DFT results

* BaTl2Sb (P4/mmm): r²SCAN+rVV10 shear modulus μ 21 GPa, Young's modulus of elasticity 52 GPa
* Cd4HgTe5 (I-4): r²SCAN+rVV10 shear modulus μ 14 GPa, Young's modulus of elasticity 37 GPa
* CoTa5 (Cmmm): r²SCAN shear modulus μ 76 GPa, Young's modulus of elasticity 202 GPa
* Ta2Hf2C3 (R-3m): r²SCAN shear modulus μ 183 GPa, Young's modulus of elasticity 443 GPa
* TcCd24Hg7Te32 (P-43m): r²SCAN+rVV10 shear modulus μ 13 GPa, Young's modulus of elasticity 36 GPa
* Sn3InTe4 (P4/mmm): r²SCAN+rVV10 shear modulus μ 25 GPa, Young's modulus of elasticity 64 GPa
* A15 RuCr3: GGA-PBEsol shear modulus μ 113 GPa, Young's modulus of elasticity 301 GPa
* Pd4Ca3Ge4 (Immm): r²SCAN shear modulus μ 44 GPa, Young's modulus of elasticity 114 GPa